Within ωB97M-V/SMD//B3LYP-D4, the aqueous cleavage of the Ge-H bond of Ge(GeH3)3-H (a cluster model of germanium) by acid hydrolysis with H3O⁺ (1 M etchant, +3 explicit H2O, direct reaction, no adduct formed) (remark: this method missed its lab check; the change with temperature is unreliable; ωB97M-V's barriers for Ge and SiGe are far above those from measured etch rates) is found to have a ΔG‡ at 80 °C (maximum rise in G from the reactants or any prior minimum) of 153.3 kJ/mol, a log10 of the Eyring rate constant per bond (s⁻¹) at 80 °C and 1 M etchant of -9.8, a ΔG‡ at 160 °C (maximum rise in G from the reactants or any prior minimum) of 167.7 kJ/mol and a log10 of the Eyring rate constant per bond (s⁻¹) at 160 °C and 1 M etchant of -7.3.

Cu_{Zn}–V_{O} in wurtzite OZn (charge 0, spin 1/2, about Cs symmetry, nucleus: O with 1 Cu at 1.95 Å and 3 Zn at 1.97 to 2.00 Å, 1.95 Å from the atom with the most spin, mean of 2 alike) was studied in r²SCAN on HSE06 geometries (remark: this charge is never the stable one), where its quadrupolar coupling constant χ of oxygen-17 equals -0.82 MHz and its spin-up minus spin-down electron count in the atom's Voronoi cell equals 0.052 electrons.

An O atom (bonded to 3 Ga; 3.67 Å from the defect) at interstitial H (charge -1; as H on metal; nearest metals Ga at 1.7 Å, Ga at 1.8 Å, Ga at 2.6 Å, Ga at 2.9 Å and Ga at 3.2 Å) in amorphous Ga2O3 (a-Ga2O3) was studied in DFT-r2SCAN (remark: not checked against measurements; a learned potential made the glass; usually not the lowest form at this charge; without the cell's charged background, about 0.2 eV higher per unit of positive charge; with the core hole its sign may differ), where its O 1s binding energy shift in the initial-state approximation, relative to the O mean in the pristine film equals -0.64 eV and its initial-state O 1s core-level shift (CLS) from the same atom's binding energy in the pristine structure equals -0.32 eV.

Sc_{Hf}–Cu_{i} in monoclinic HfO2 (total magnetization (μB): 1 for q = -1, 0 for q = -2) was studied in DD-r²SCAN (remark: one charge is never the lowest (negative U); the host also self-traps holes; such values missed their lab check), where its vertical transition energy for radiative hole capture, initial charge state -2 equals 4.41 eV and its vertical absorption energy for exciting a valence band electron to the defect at charge -1 equals 6.40 eV.